DFT results

[HSE06] zinc-blende InP (F-43m), In on P's site, charge 0, spin 1, about C3v symmetry, nucleus: P with 4 In at 2.53 to 2.56 Å, 4.34 Å from the atom with the most spin, mean of 3 alike (remark: the isotropic part lacks core polarization): principal ³¹P hyperfine value (smallest in size) = 5.29 MHz, principal ³¹P hyperfine value (middle in size) = 6.46 MHz, principal ³¹P hyperfine value (largest in size) = 22.3 MHz